Calculated properties

| compound | symmetry | method | result |
|---|---|---|---|
| tetragonal Hf₄Sb₂H | I4mm, no. 107 | r2SCAN meta-GGA | net magnetic moment 0.00 μB/atom |
| tetragonal Sc₂W₃Os₂Ir | P4/mmm, no. 123 | r2SCAN meta-GGA | formation energy -0.37 eV/atom |